Relaxed structures from a DFT study of the reaction O-Ga(NMe2)2* + H2O → O-Ga(NMe2)(OH)* + HNMe2 (co-reactant's ligand exchange; following O-H* + Ga(NMe2)3 → O-Ga(NMe2)2* + HNMe2; the grafted Ga is bonded to two O of the surface) on hydroxylated bixbyite In2O3(111), with 3.4 bridging OH per nm²

They can include metastable forms and reference structures, such as a clean host or a free molecule. Learned potentials proposed many of the starting structures, and made any amorphous part.

A slab (C4GaH25In48N2O79), relaxed in r2SCAN+rVV10 with the first 49 atoms held:
159
Lattice="14.3236 0 0 -7.1618 12.4046 0 0 0 27.5" pbc="T T F"
H 4.276 0.312 6.001
H 11.913 3.546 6
H 5.291 8.563 6
H 0.086 6.326 6.257
H -1.729 9.163 6.256
H 1.632 9.319 6.257
O 4.125 0.157 6.938
O 12.12 3.493 6.937
O 5.232 8.755 6.94
O -0.043 6.332 7.211
O 1.694 9.202 7.21
O -1.659 9.272 7.21
O 3.449 5.996 7.621
O -3.697 6.417 7.621
O 0.241 12.394 7.621
O 8.838 3.029 7.812
O 5.363 3.233 7.812
O 7.277 6.14 7.812
O 10.528 0.131 7.859
O 2.008 3.218 7.858
O 8.942 9.053 7.859
In -1.904 5.331 8.169
In 3.492 8.091 8.17
In -1.595 11.385 8.169
In 3.666 1.933 8.328
In 7.031 1.986 8.265
In 10.812 2.209 8.328
In 9.084 5.096 8.264
In 5.364 5.319 8.264
In 7 8.26 8.328
In -0.003 8.269 8.389
In 1.7 5.216 8.525
In -3.497 8.32 8.525
In 1.79 11.269 8.525
In 0.347 2.245 8.673
In -5.394 10.978 8.673
In 5.04 11.583 8.672
O 1.87 0.644 8.817
O 12.826 1.298 8.816
O 6.782 10.46 8.818
O -0.257 4.351 9.133
O 3.517 10.007 9.134
O -3.268 10.448 9.133
O 5.279 0.783 9.196
O 11.002 4.181 9.196
O 5.197 7.437 9.195
O -1.653 7.294 9.305
O 1.667 7.327 9.305
O -0.021 10.185 9.306
O 7.27 2.261 10.348
O 5.435 4.934 10.34
O 8.712 5.204 10.328
O 10.529 1.842 10.512
O 7.467 8.227 10.515
O 3.481 2.36 10.567
O 1.947 4.874 10.724
O -3.891 8.264 10.68
O 1.947 11.645 10.685
O 0.284 2.03 10.839
O -5.553 11.124 10.837
O 5.261 11.639 10.831
In 2.044 0.855 11.121
In 5.394 1.314 11.226
In 12.518 1.341 11.166
In 10.487 4.046 11.205
In 5.613 7.086 11.18
In 6.889 10.193 11.171
In -0.04 4.156 11.303
In -3.565 10.306 11.291
In 3.576 10.335 11.306
In 7.137 4.143 11.392
In 8.74 1.199 11.452
In 1.769 6.928 11.455
In 8.921 6.987 11.46
In -2.04 7.374 11.467
In 0.262 10.488 11.452
In 3.818 4.226 11.55
O -0.279 6.259 11.817
O 1.894 9.021 11.77
O -1.594 9.502 11.778
O 12.367 3.376 11.948
O -3.278 12.361 11.915
O 5.207 9.035 11.959
O 6.842 0.049 12.12
O 10.841 5.932 12.13
O 3.795 6.44 12.063
O 8.867 3.329 12.374
O 7.03 6.06 12.361
O 5.533 3.087 12.47
O 1.618 0.966 13.243
O 12.581 0.896 13.267
O 7.202 10.513 13.304
O 9.101 0.828 13.444
O 0.234 3.959 13.448
O 9.053 7.519 13.467
O -3.857 10.13 13.455
O 3.595 10.675 13.455
O 3.304 4.206 13.681
O 1.587 6.97 13.814
O -1.813 7.589 13.847
O 0.365 10.204 13.783
In 2.116 9.125 13.952
In -1.744 9.647 13.965
In -3.707 12.219 14.035
In 12.579 3.015 14.13
In -0.291 6.014 14.054
In 5.396 9.482 14.116
In 14.279 0.011 14.24
In 1.814 2.852 14.218
In 3.686 6.254 14.178
In 7.31 0.003 14.306
In -3.652 6.341 14.329
In 10.809 0.172 14.448
In 8.952 2.958 14.445
In 7.366 6.371 14.429
In 8.772 9.336 14.503
In 5.29 3.272 14.62
O -2.045 5.02 14.773
O 5.538 5.4 14.809
O 3.819 8.243 14.809
O -1.792 11.576 14.776
O 3.73 1.71 14.902
O 7.067 2.116 14.894
O 8.966 5.061 14.891
O 10.829 2.246 15.044
O 6.942 8.358 15.059
O -0.358 1.814 15.373
O 5.418 11.409 15.384
O -5.456 11.477 15.355
O -4.088 8.141 15.699
O 1.904 11.856 15.671
H 0.257 2.206 16.035
O 0.356 5.38 16.204
H -5.189 11.894 16.233
O 1.746 3.145 16.294
H 0.95 4.564 16.309
H 5.521 11.337 16.339
H -0.531 5.074 16.445
H 1.861 12.006 16.62
Ga 3.214 2.119 16.695
H -4.161 8.039 16.652
N 4.752 3.26 16.956
H 3.532 4.977 17.032
H -2.583 11.926 17.082
H 6.123 1.692 17.29
H 5.245 5.273 17.38
N 2.756 0.48 17.526
C 4.42 4.572 17.523
H 6.756 3.299 17.636
C 5.865 2.665 17.706
C -3.303 12.002 17.901
H -3.684 10.991 18.101
H 0.96 1.248 18.3
C 1.765 0.571 18.592
H 4.2 4.495 18.597
H 5.611 2.552 18.769
H -5.834 11.988 18.789
H -2.778 12.335 18.808
H 2.188 0.931 19.542

A slab (C4GaH25In48N2O79), relaxed in r2SCAN+rVV10 with the first 49 atoms held:
159
Lattice="14.3236 0 0 -7.1618 12.4046 0 0 0 27.5" pbc="T T F"
H 4.276 0.312 6.001
H 11.913 3.546 6
H 5.291 8.563 6
H 0.086 6.326 6.257
H -1.729 9.163 6.256
H 1.632 9.319 6.257
O 4.125 0.157 6.938
O 12.12 3.493 6.937
O 5.232 8.755 6.94
O -0.043 6.332 7.211
O 1.694 9.202 7.21
O -1.659 9.272 7.21
O 3.449 5.996 7.621
O -3.697 6.417 7.621
O 0.241 12.394 7.621
O 8.838 3.029 7.812
O 5.363 3.233 7.812
O 7.277 6.14 7.812
O 10.528 0.131 7.859
O 2.008 3.218 7.858
O 8.942 9.053 7.859
In -1.904 5.331 8.169
In 3.492 8.091 8.17
In -1.595 11.385 8.169
In 3.666 1.933 8.328
In 7.031 1.986 8.265
In 10.812 2.209 8.328
In 9.084 5.096 8.264
In 5.364 5.319 8.264
In 7 8.26 8.328
In -0.003 8.269 8.389
In 1.7 5.216 8.525
In -3.497 8.32 8.525
In 1.79 11.269 8.525
In 0.347 2.245 8.673
In -5.394 10.978 8.673
In 5.04 11.583 8.672
O 1.87 0.644 8.817
O 12.826 1.298 8.816
O 6.782 10.46 8.818
O -0.257 4.351 9.133
O 3.517 10.007 9.134
O -3.268 10.448 9.133
O 5.279 0.783 9.196
O 11.002 4.181 9.196
O 5.197 7.437 9.195
O -1.653 7.294 9.305
O 1.667 7.327 9.305
O -0.021 10.185 9.306
O 7.269 2.261 10.348
O 5.432 4.934 10.341
O 8.71 5.204 10.326
O 10.53 1.842 10.511
O 7.467 8.226 10.515
O 3.481 2.358 10.566
O 1.944 4.873 10.725
O -3.89 8.266 10.68
O 1.948 11.645 10.685
O 0.286 2.031 10.84
O -5.553 11.124 10.837
O 5.262 11.638 10.832
In 2.045 0.855 11.121
In 5.394 1.314 11.225
In 12.52 1.341 11.167
In 10.49 4.046 11.206
In 5.612 7.085 11.179
In 6.89 10.191 11.171
In -0.04 4.156 11.308
In -3.565 10.306 11.291
In 3.577 10.335 11.304
In 7.137 4.143 11.391
In 8.741 1.2 11.451
In 3.814 4.223 11.549
In 1.759 6.929 11.454
In 8.923 6.987 11.458
In -2.038 7.373 11.47
In 0.261 10.49 11.45
O -0.279 6.257 11.826
O 1.894 9.023 11.766
O -1.593 9.504 11.778
O 12.369 3.372 11.947
O -3.277 12.36 11.914
O 5.205 9.032 11.962
O 6.843 0.05 12.119
O 10.836 5.937 12.121
O 3.788 6.442 12.057
O 8.869 3.329 12.373
O 7.026 6.059 12.361
O 5.532 3.087 12.469
O 1.622 0.962 13.244
O 12.584 0.894 13.27
O 7.202 10.506 13.305
O 9.105 0.826 13.441
O 0.239 3.96 13.456
O 9.05 7.517 13.466
O -3.858 10.13 13.456
O 3.598 10.672 13.457
O 3.301 4.203 13.682
O 1.579 6.986 13.822
O 0.367 10.21 13.783
O -1.81 7.594 13.852
In 2.117 9.129 13.944
In -1.743 9.65 13.964
In -3.707 12.219 14.035
In 12.58 3.016 14.138
In -0.298 6.002 14.08
In 5.395 9.477 14.119
In 14.282 0.005 14.236
In 1.809 2.845 14.23
In 3.688 6.252 14.163
In 7.312 0.004 14.303
In -3.65 6.342 14.327
In 10.811 0.171 14.447
In 8.957 2.959 14.444
In 7.366 6.369 14.428
In 8.772 9.333 14.504
In 5.292 3.269 14.616
O -2.053 5.018 14.723
O 5.534 5.398 14.811
O 3.813 8.238 14.82
O -1.792 11.579 14.776
O 3.728 1.711 14.907
O 7.07 2.116 14.889
O 8.964 5.059 14.889
O 10.829 2.24 15.048
O 6.94 8.354 15.061
O -0.334 1.818 15.357
O 5.422 11.407 15.385
O -5.457 11.474 15.357
O -4.092 8.138 15.699
O 1.907 11.854 15.675
H 0.234 2.203 16.059
O 0.635 5.466 16.158
H -5.193 11.89 16.234
O 1.765 3.155 16.31
H 1.096 4.555 16.303
H 5.526 11.335 16.34
H 1.263 6.132 16.452
H 1.865 12.042 16.617
Ga 3.226 2.117 16.703
H -4.163 8.028 16.651
N 4.776 3.244 16.962
H 3.593 4.98 17.042
H -2.588 11.914 17.08
H 6.126 1.654 17.277
H 5.306 5.244 17.401
N 2.76 0.482 17.534
C 4.468 4.556 17.538
H 6.785 3.249 17.627
C 5.885 2.629 17.701
C -3.305 11.994 17.902
H -3.694 10.986 18.101
H 0.975 1.266 18.318
C 1.774 0.579 18.604
H 4.243 4.477 18.61
H 5.637 2.514 18.765
H -5.835 11.999 18.798
H -2.773 12.321 18.808
H 2.204 0.93 19.554

A slab (C4GaH25In48N2O79), relaxed in r2SCAN+rVV10 with the first 49 atoms held:
159
Lattice="14.3236 0 0 -7.1618 12.4046 0 0 0 27.5" pbc="T T F"
H 4.276 0.312 6.001
H 11.913 3.546 6
H 5.291 8.563 6
H 0.086 6.326 6.257
H -1.729 9.163 6.256
H 1.632 9.319 6.257
O 4.125 0.157 6.938
O 12.12 3.493 6.937
O 5.232 8.755 6.94
O -0.043 6.332 7.211
O 1.694 9.202 7.21
O -1.659 9.272 7.21
O 3.449 5.996 7.622
O -3.696 6.416 7.621
O 0.241 12.394 7.621
O 8.838 3.029 7.812
O 5.363 3.233 7.812
O 7.277 6.14 7.812
O 10.528 0.13 7.859
O 2.008 3.218 7.858
O 8.942 9.052 7.859
In -1.904 5.331 8.169
In 3.492 8.091 8.17
In -1.595 11.385 8.169
In 3.666 1.933 8.328
In 7.031 1.986 8.265
In 10.812 2.209 8.328
In 9.084 5.096 8.264
In 5.364 5.319 8.264
In 7 8.26 8.328
In -0.003 8.269 8.389
In 1.7 5.216 8.525
In -3.497 8.32 8.525
In 1.79 11.269 8.525
In 0.347 2.245 8.673
In -5.394 10.978 8.673
In 5.04 11.583 8.672
O 1.87 0.644 8.817
O 12.826 1.298 8.816
O 6.782 10.46 8.818
O -0.257 4.351 9.133
O 3.517 10.007 9.134
O -3.268 10.448 9.133
O 5.279 0.783 9.196
O 11.002 4.181 9.196
O 5.198 7.437 9.195
O -1.653 7.294 9.305
O 1.667 7.327 9.305
O -0.021 10.185 9.306
O 7.27 2.261 10.348
O 5.434 4.934 10.34
O 8.712 5.205 10.327
O 10.529 1.842 10.512
O 7.468 8.227 10.516
O 3.481 2.36 10.567
O 1.947 4.874 10.724
O -3.891 8.264 10.68
O 1.948 11.645 10.684
O 0.284 2.031 10.838
O -5.553 11.124 10.837
O 5.26 11.639 10.831
In 2.045 0.855 11.121
In 5.394 1.314 11.226
In 12.519 1.341 11.166
In 10.486 4.046 11.205
In 5.613 7.086 11.18
In 6.889 10.193 11.171
In -0.039 4.156 11.303
In -3.565 10.306 11.292
In 3.576 10.335 11.307
In 7.137 4.143 11.392
In 8.74 1.199 11.452
In 1.769 6.928 11.455
In 8.921 6.987 11.461
In -2.041 7.374 11.467
In 0.263 10.488 11.452
In 3.818 4.226 11.551
O -0.279 6.259 11.815
O 1.894 9.021 11.77
O -1.594 9.503 11.778
O 12.367 3.377 11.948
O -3.278 12.361 11.915
O 5.206 9.035 11.959
O 6.843 0.048 12.12
O 10.841 5.932 12.13
O 3.795 6.439 12.063
O 8.867 3.329 12.374
O 7.029 6.06 12.361
O 5.533 3.087 12.47
O 1.618 0.967 13.243
O 12.583 0.896 13.268
O 7.202 10.512 13.304
O 9.103 0.827 13.442
O 0.234 3.961 13.447
O 9.053 7.518 13.468
O -3.857 10.129 13.454
O 3.595 10.674 13.456
O 3.304 4.205 13.682
O 1.588 6.97 13.813
O -1.813 7.589 13.847
O 0.366 10.204 13.784
In 2.116 9.123 13.953
In -1.744 9.647 13.965
In -3.708 12.22 14.036
In 12.579 3.017 14.129
In -0.291 6.015 14.053
In 5.396 9.482 14.116
In 14.281 0.01 14.24
In 1.812 2.852 14.221
In 3.686 6.252 14.179
In 7.31 0.003 14.305
In -3.652 6.341 14.329
In 10.81 0.172 14.448
In 8.953 2.958 14.445
In 7.366 6.37 14.429
In 8.772 9.336 14.504
In 5.289 3.269 14.621
O -2.045 5.021 14.774
O 5.537 5.397 14.812
O 3.819 8.242 14.81
O -1.792 11.576 14.775
O 3.728 1.71 14.903
O 7.068 2.116 14.892
O 8.966 5.06 14.891
O 10.83 2.247 15.044
O 6.942 8.357 15.059
O -0.35 1.818 15.369
O 5.42 11.41 15.385
O -5.456 11.477 15.355
O -4.089 8.141 15.7
O 1.905 11.859 15.672
H 0.256 2.208 16.039
O 0.366 5.39 16.2
H -5.185 11.901 16.231
O 1.75 3.153 16.297
H 0.96 4.572 16.307
H 5.521 11.336 16.34
H -0.519 5.087 16.454
H 1.862 12.01 16.621
Ga 3.213 2.119 16.699
H -4.162 8.038 16.653
N 4.759 3.247 16.962
H 3.554 4.973 17.059
H -2.587 11.926 17.083
H 6.108 1.657 17.288
H 5.272 5.254 17.391
N 2.746 0.475 17.518
C 4.443 4.559 17.539
H 6.771 3.253 17.622
C 5.87 2.636 17.704
C -3.315 11.996 17.897
H -3.696 10.983 18.087
H 0.947 1.241 18.288
C 1.748 0.559 18.579
H 4.235 4.478 18.614
H 5.625 2.53 18.769
H -5.855 11.976 18.764
H -2.798 12.325 18.81
H 2.167 0.909 19.535

A slab (C2GaH18In48NO79), relaxed in r2SCAN+rVV10 with the first 49 atoms held:
149
Lattice="14.3236 0 0 -7.1618 12.4046 0 0 0 27.5" pbc="T T F"
H 4.276 0.312 6.001
H 11.913 3.546 6
H 5.291 8.563 6
H 0.086 6.326 6.257
H -1.729 9.163 6.256
H 1.632 9.319 6.257
O 4.125 0.157 6.938
O 12.12 3.493 6.937
O 5.232 8.755 6.94
O -0.043 6.332 7.211
O 1.694 9.202 7.21
O -1.659 9.272 7.21
O 3.449 5.996 7.621
O -3.697 6.417 7.621
O 0.241 12.394 7.621
O 8.838 3.029 7.812
O 5.363 3.233 7.812
O 7.277 6.14 7.812
O 10.528 0.131 7.859
O 2.008 3.218 7.858
O 8.942 9.053 7.859
In -1.904 5.331 8.169
In 3.492 8.091 8.17
In -1.595 11.385 8.169
In 3.666 1.933 8.328
In 7.031 1.986 8.265
In 10.812 2.209 8.328
In 9.084 5.096 8.264
In 5.364 5.319 8.264
In 7 8.26 8.328
In -0.003 8.269 8.389
In 1.7 5.216 8.525
In -3.497 8.32 8.525
In 1.79 11.269 8.525
In 0.347 2.245 8.673
In -5.394 10.978 8.673
In 5.04 11.583 8.672
O 1.87 0.644 8.817
O 12.826 1.298 8.816
O 6.782 10.46 8.818
O -0.257 4.351 9.133
O 3.517 10.007 9.134
O -3.268 10.448 9.133
O 5.279 0.783 9.196
O 11.002 4.181 9.196
O 5.197 7.437 9.195
O -1.653 7.294 9.305
O 1.667 7.327 9.305
O -0.021 10.185 9.306
O 7.272 2.259 10.347
O 5.421 4.941 10.345
O 8.713 5.204 10.326
O 10.535 1.845 10.515
O 7.462 8.226 10.516
O 3.48 2.361 10.572
O 1.95 4.871 10.727
O -3.901 8.266 10.674
O 1.948 11.64 10.688
O 0.286 2.026 10.841
O -5.556 11.126 10.836
O 5.257 11.637 10.831
In 2.046 0.857 11.138
In 5.394 1.317 11.229
In 12.519 1.34 11.176
In 10.499 4.043 11.209
In 5.603 7.083 11.184
In 6.888 10.194 11.173
In -0.022 4.138 11.31
In -3.568 10.31 11.285
In 3.575 10.332 11.311
In 7.139 4.144 11.385
In 1.779 6.927 11.437
In -2.054 7.387 11.45
In 8.743 1.2 11.454
In 8.915 6.985 11.456
In 0.263 10.491 11.453
In 3.815 4.219 11.572
O -0.272 6.266 11.78
O 1.892 9.005 11.786
O -1.594 9.512 11.764
O -3.273 12.357 11.905
O -1.939 3.383 11.967
O 5.204 9.032 11.958
O 6.844 0.052 12.126
O 10.847 5.931 12.126
O 3.778 6.445 12.086
O 8.872 3.329 12.368
O 7.024 6.058 12.36
O 5.542 3.099 12.464
O 12.579 0.893 13.267
O 1.622 0.963 13.263
O 7.197 10.516 13.304
O 9.115 0.82 13.439
O -3.855 10.129 13.442
O 0.263 3.974 13.481
O 9.052 7.515 13.459
O 3.592 10.666 13.458
O 3.296 4.212 13.704
O -1.843 7.606 13.797
O 0.364 10.203 13.775
In -0.344 6.037 13.949
O 1.537 6.955 13.917
In 2.11 9.124 13.967
In -1.748 9.658 13.955
In -3.695 12.212 14.029
In 5.393 9.479 14.117
In 14.277 0.014 14.248
In -1.713 3.02 14.168
In 3.681 6.24 14.204
In 7.317 0.002 14.31
In 1.829 2.843 14.3
In -3.65 6.345 14.33
In 10.82 0.173 14.447
In 8.972 2.958 14.438
In 7.369 6.367 14.428
In 8.769 9.329 14.491
In 5.328 3.269 14.618
O 3.822 1.706 14.8
O -1.998 5.052 14.768
O 5.545 5.395 14.823
O 3.81 8.233 14.806
O -1.785 11.562 14.802
O 7.099 2.112 14.883
O 8.981 5.062 14.88
O 10.843 2.255 15.039
O 6.939 8.351 15.047
O -5.453 11.428 15.347
O -0.368 1.794 15.384
O 5.414 11.4 15.384
O -4.079 8.136 15.684
O 1.913 11.844 15.665
H 0.28 2.127 16.062
H -5.144 11.695 16.242
H 5.518 11.34 16.34
O 1.801 2.825 16.365
Ga 3.353 1.952 16.65
H -4.136 8.041 16.639
H 1.87 11.991 16.614
N 4.823 3.164 16.954
H 3.488 4.788 17.061
H 6.271 1.665 17.274
H -3.097 12.21 17.305
O 3.22 0.266 17.351
H 5.184 5.199 17.405
C 4.406 4.444 17.541
H 6.82 3.296 17.646
C 5.961 2.618 17.703
H 4.198 4.337 18.614
H 5.706 2.477 18.761

A slab (C2GaH18In48NO79), relaxed in r2SCAN+rVV10 with the first 49 atoms held:
149
Lattice="14.3236 0 0 -7.1618 12.4046 0 0 0 27.5" pbc="T T F"
H 4.276 0.312 6.001
H 11.913 3.546 6
H 5.291 8.563 6
H 0.086 6.326 6.257
H -1.729 9.163 6.256
H 1.632 9.319 6.257
O 4.125 0.157 6.938
O 12.12 3.493 6.937
O 5.232 8.755 6.94
O -0.043 6.332 7.211
O 1.694 9.202 7.21
O -1.659 9.272 7.21
O 3.449 5.996 7.621
O -3.697 6.417 7.621
O 0.241 12.394 7.621
O 8.838 3.029 7.812
O 5.363 3.233 7.812
O 7.277 6.14 7.812
O 10.528 0.131 7.859
O 2.008 3.218 7.858
O 8.942 9.053 7.859
In -1.904 5.331 8.169
In 3.492 8.091 8.17
In -1.595 11.385 8.169
In 3.666 1.933 8.328
In 7.031 1.986 8.265
In 10.812 2.209 8.328
In 9.084 5.096 8.264
In 5.364 5.319 8.264
In 7 8.26 8.328
In -0.003 8.269 8.389
In 1.7 5.216 8.525
In -3.497 8.32 8.525
In 1.79 11.269 8.525
In 0.347 2.245 8.673
In -5.394 10.978 8.673
In 5.04 11.583 8.672
O 1.87 0.644 8.817
O 12.826 1.298 8.816
O 6.782 10.46 8.818
O -0.257 4.351 9.133
O 3.517 10.007 9.134
O -3.268 10.448 9.133
O 5.279 0.783 9.196
O 11.002 4.181 9.196
O 5.197 7.437 9.195
O -1.653 7.294 9.305
O 1.667 7.327 9.305
O -0.021 10.185 9.306
O 7.276 2.26 10.344
O 5.427 4.941 10.344
O 8.71 5.209 10.329
O 10.537 1.845 10.516
O 7.461 8.223 10.52
O 3.482 2.36 10.565
O 1.95 4.872 10.725
O -3.904 8.266 10.674
O 1.952 11.638 10.687
O 0.285 2.029 10.84
O -5.557 11.129 10.837
O 5.26 11.638 10.833
In 2.046 0.861 11.135
In 5.398 1.311 11.225
In 12.521 1.34 11.179
In 10.496 4.044 11.21
In 5.604 7.084 11.186
In 6.89 10.194 11.177
In -0.027 4.142 11.306
In -3.57 10.31 11.285
In 3.578 10.333 11.312
In 7.14 4.143 11.388
In 1.781 6.925 11.439
In -2.057 7.387 11.448
In 8.746 1.199 11.453
In 8.912 6.986 11.467
In 0.267 10.489 11.453
In 3.818 4.217 11.56
O -0.274 6.271 11.778
O 1.897 9.003 11.784
O -1.593 9.513 11.759
O -3.276 12.36 11.904
O -1.942 3.383 11.966
O 5.208 9.034 11.96
O 6.852 0.052 12.119
O 10.844 5.933 12.128
O 3.782 6.44 12.088
O 8.872 3.33 12.371
O 7.009 6.051 12.379
O 5.543 3.087 12.457
O 12.593 0.896 13.274
O 1.628 0.982 13.261
O 7.203 10.519 13.312
O 9.122 0.822 13.437
O -3.859 10.127 13.44
O 0.256 3.984 13.471
O 9.042 7.515 13.468
O 3.597 10.666 13.461
O 3.311 4.196 13.685
O -1.847 7.609 13.796
O 0.372 10.198 13.774
In -0.348 6.042 13.948
O 1.542 6.947 13.911
In -1.745 9.659 13.945
In 2.115 9.116 13.964
In -3.7 12.216 14.025
In 5.396 9.481 14.119
In -1.715 3.024 14.165
In 3.685 6.224 14.207
In 7.326 0.004 14.31
In 14.293 0.02 14.258
In 1.822 2.864 14.293
In -3.656 6.348 14.332
In 10.825 0.174 14.448
In 8.969 2.959 14.445
In 7.355 6.358 14.447
In 8.771 9.334 14.5
In 5.327 3.241 14.607
O -2.002 5.055 14.767
O 3.817 8.223 14.795
O -1.779 11.572 14.754
O 3.803 1.693 14.863
O 7.096 2.109 14.879
O 8.977 5.063 14.88
O 5.531 5.364 14.88
O 10.845 2.257 15.038
O 6.937 8.35 15.054
O -0.35 1.815 15.387
O 5.423 11.406 15.388
O -5.431 11.458 15.36
O -4.082 8.141 15.691
O 1.919 11.849 15.667
H 0.28 2.188 16.059
H -5.1 11.814 16.239
H 5.518 11.339 16.344
O 1.786 2.97 16.354
H -4.138 8.041 16.646
H 1.865 12.038 16.609
Ga 3.284 2.008 16.676
O 4.815 3.096 16.826
H -2.306 11.934 17.068
H 4.705 3.946 17.263
N 2.98 0.361 17.533
C -3.014 11.968 17.899
H -3.321 10.936 18.12
H 1.153 1.025 18.332
C 2.002 0.399 18.616
H -5.529 11.792 18.826
H -2.501 12.355 18.792
H 2.42 0.792 19.555

A slab (C2GaH18In48NO79), relaxed in r2SCAN+rVV10 with the first 49 atoms held:
149
Lattice="14.3236 0 0 -7.1618 12.4046 0 0 0 27.5" pbc="T T F"
H 4.276 0.312 6.001
H 11.913 3.546 6
H 5.291 8.563 6
H 0.086 6.326 6.257
H -1.729 9.163 6.256
H 1.632 9.319 6.257
O 4.125 0.157 6.938
O 12.12 3.493 6.937
O 5.232 8.755 6.94
O -0.043 6.332 7.211
O 1.694 9.202 7.21
O -1.659 9.272 7.21
O 3.449 5.996 7.621
O -3.697 6.417 7.621
O 0.241 12.394 7.621
O 8.838 3.029 7.812
O 5.363 3.233 7.812
O 7.277 6.14 7.812
O 10.528 0.131 7.859
O 2.008 3.218 7.858
O 8.942 9.053 7.859
In -1.904 5.331 8.169
In 3.492 8.091 8.17
In -1.595 11.385 8.169
In 3.666 1.933 8.328
In 7.031 1.986 8.265
In 10.812 2.209 8.328
In 9.084 5.096 8.264
In 5.364 5.319 8.264
In 7 8.26 8.328
In -0.003 8.269 8.389
In 1.7 5.216 8.525
In -3.497 8.32 8.525
In 1.79 11.269 8.525
In 0.347 2.245 8.673
In -5.394 10.978 8.673
In 5.04 11.583 8.672
O 1.87 0.644 8.817
O 12.826 1.298 8.816
O 6.782 10.46 8.818
O -0.257 4.351 9.133
O 3.517 10.007 9.134
O -3.268 10.448 9.133
O 5.279 0.783 9.196
O 11.002 4.181 9.196
O 5.197 7.437 9.195
O -1.653 7.294 9.305
O 1.667 7.327 9.305
O -0.021 10.185 9.306
O 7.277 2.259 10.344
O 5.425 4.94 10.345
O 8.714 5.206 10.328
O 10.536 1.845 10.519
O 7.462 8.225 10.518
O 3.482 2.36 10.567
O 1.95 4.872 10.724
O -3.903 8.264 10.674
O 1.95 11.64 10.689
O 0.284 2.029 10.839
O -5.557 11.127 10.836
O 5.259 11.639 10.833
In 2.044 0.859 11.133
In 5.397 1.311 11.224
In 12.521 1.341 11.18
In 10.496 4.043 11.211
In 5.603 7.084 11.186
In 6.889 10.194 11.176
In -0.025 4.141 11.308
In -3.57 10.307 11.283
In 3.577 10.333 11.312
In 7.141 4.145 11.384
In 1.782 6.925 11.44
In -2.056 7.386 11.449
In 8.744 1.2 11.457
In 8.913 6.986 11.464
In 0.266 10.49 11.454
In 3.816 4.219 11.562
O -0.272 6.269 11.779
O 1.896 9.004 11.785
O -1.592 9.512 11.759
O -3.275 12.357 11.897
O -1.941 3.383 11.967
O 5.206 9.034 11.959
O 6.85 0.054 12.125
O 10.845 5.931 12.128
O 3.781 6.441 12.09
O 8.869 3.33 12.375
O 7.019 6.056 12.367
O 5.549 3.085 12.456
O 12.59 0.897 13.277
O 1.621 0.974 13.255
O 7.201 10.518 13.31
O 9.109 0.831 13.449
O -3.857 10.124 13.438
O 0.259 3.981 13.474
O 9.047 7.515 13.467
O 3.594 10.671 13.46
O 3.308 4.196 13.687
O -1.845 7.607 13.796
O 0.37 10.201 13.777
In -0.345 6.04 13.95
O 1.542 6.948 13.912
In -1.745 9.658 13.946
In 2.114 9.118 13.966
In -3.704 12.212 14.015
In 5.395 9.481 14.118
In -1.714 3.024 14.167
In 3.683 6.225 14.214
In 7.319 0.006 14.316
In 14.291 0.017 14.257
In 1.823 2.855 14.297
In -3.654 6.347 14.332
In 10.821 0.176 14.45
In 8.965 2.96 14.449
In 7.359 6.359 14.44
In 8.771 9.333 14.499
In 5.313 3.254 14.595
O 3.798 1.694 14.829
O -1.999 5.054 14.768
O 5.539 5.366 14.831
O 3.816 8.226 14.796
O -1.783 11.571 14.76
O 7.089 2.117 14.937
O 8.98 5.063 14.883
O 10.844 2.257 15.04
O 6.939 8.35 15.049
O -0.342 1.815 15.387
O 5.422 11.406 15.388
O -5.432 11.451 15.355
O -4.076 8.142 15.691
O 1.915 11.847 15.669
H 0.289 2.174 16.064
H -5.087 11.798 16.233
H 5.518 11.335 16.344
O 1.824 2.937 16.356
H -4.145 8.035 16.644
H 1.87 12.002 16.617
Ga 3.32 1.976 16.668
O 4.829 3.089 16.848
H -2.282 11.881 17.072
H 5.612 2.673 17.224
N 3.009 0.324 17.522
C -2.996 11.923 17.898
H -3.309 10.892 18.118
H 1.185 1.008 18.31
C 2.023 0.371 18.598
H -5.522 11.768 18.804
H -2.489 12.303 18.799
H 2.439 0.758 19.541
